Simulation summary

amorphous In-Ga-Zn oxide (In:Ga:Zn = 2:3:1), O atom (bonded to 2 In and 2 Ga; 2.97 Å from the defect) at interstitial H (charge +1; as a hydroxyl; nearest metals Ga at 2.4 Å, Ga at 2.5 Å, Ga at 3.2 Å, Ga at 3.2 Å and In at 3.5 Å)
functional: DFT (r2SCAN)
remark: not checked against measurements; a learned potential made the glass; includes a lasting rearrangement of the glass; without the cell's charged background, about 0.2 eV higher per unit of positive charge; with the core hole its sign may differ
initial-state contribution to the O 1s binding energy shift from the average over O atoms in the defect-free film: -0.03 eV
initial-state chemical shift of the O 1s XPS binding energy from the same atom's defect-free value: 0.11 eV

bare θ-TaN(0001), ending in Ta, ordered monolayer of the carboxylic acid C19H38O2 (R-COOH → RCOO* + ½ H2, R = octadecyl), 4.48 molecules per nm², 1 per cell
functional: optB88-vdW on rev-vdW-DF2 geometries
remark: not checked against measurements; noisy by about 0.05 eV
bare-surface work function Φ0: 5.27 eV

2H-MoS2 (P63/mmc), N on S's site next to Re on Mo's site, 2H polytype, at the measured lattice, charge 0
functional: DFT (r2SCAN)
average net Bader charge of 2 molybdenum atoms at a distance of 2.3 Å from the defect centre: 1.41 e
Bader charge of one S atom 2.4 Å from the defect center: -0.55 e
average net Bader charge of 2 sulfur atoms at a distance of 2.6 Å from the defect centre: -0.57 e
average net Bader charge of 2 sulfur atoms at a distance of 3.2 Å from the defect centre: -0.58 e
average net Bader charge of 2 molybdenum atoms at a distance of 3.3 Å from the defect centre: 1.28 e
average net Bader charge of 2 sulfur atoms at a distance of 3.4 Å from the defect centre: -0.63 e

Ge vacancy near the SiO2 interface with fully relaxed (001)-oriented Si0.25Ge0.75, interface 2, 3.3 Å into the Si0.25Ge0.75, site coordinated by 3 Ge and 1 Si, Fermi level at the valence-band maximum of Si0.25Ge0.75, relative to Ge
functional: HISS
remark: one site in one model; a nearby site is lower; a lower state of another sort isn't counted; not checked against measurements
formation energy of the 0 charge state: 3.96 eV
formation energy of the -1 charge state: 4.18 eV
formation energy of the -2 charge state: 5.15 eV

monoclinic hafnium oxide (P2_1/c, monoclinic), Sr–Si complex (SrHf–SiHf), charge -1, spin 1/2, about C1 symmetry, nucleus: Sr with 7 O at 2.27 to 2.61 Å, part of the defect, 4.41 Å from the atom with the most spin
functional: r2SCAN on HSE06 geometries
remark: this charge is never the stable one; the sign means little, as η is near 1
⁸⁷Sr quadrupole coupling e²Qq/h: -98.9 MHz

α-cristobalite SiO2(101) with a single-silanol density of 4.9 nm⁻², band of the bend of OH bonded to Hf and Si (the lower in wavenumber of 2 such; one mode per cell) at the reacting site before the step Hf-O-H* + InMe3 → Hf-O-InMe2* + CH4 (earlier: HfCl4 binds at O-H and loses Cl as HCl, then H2O replaces the grafted group's Cl with OH, releasing HCl (three times)), supercell cross-section 1.6 nm²
functional: DFT (PBEsol)
remark: not checked against measurements; less sure, as it couples to atoms that were held; rough, from few k-points
in-plane IR intensity per cell (x + y): 110 km/mol

aluminum nitride (AlN), vacancy–S complex (VN–SN), charge -1, spin 1/2, about C1 symmetry, nucleus: Al with 4 N at 1.86 to 1.90 Å, 6.07 Å from the atom with the most spin
functional: PBEsol on HSE06 geometries
remark: the isotropic part lacks core polarization
²⁷Al isotropic hyperfine coupling constant: 26.7 MHz
axial part b of the aluminum-27 hyperfine interaction (A∥ = A_iso + 2b): 1.66 MHz

rutile tin dioxide (P4_2/mnm, tetragonal), Zn–Ga complex (ZnSn–GaSn), charge -2, spin 1/2, about Cs symmetry, nucleus: Sn with 6 O at 1.99 to 2.11 Å, 3.71 Å from the atom with the most spin
functional: hybrid DFT (HSE06)
remark: the isotropic part lacks core polarization
Fermi contact term of the ¹¹⁹Sn hyperfine interaction: 8.72 MHz
anisotropic ¹¹⁹Sn hyperfine coupling constant b (A∥ = a + 2b): -0.47 MHz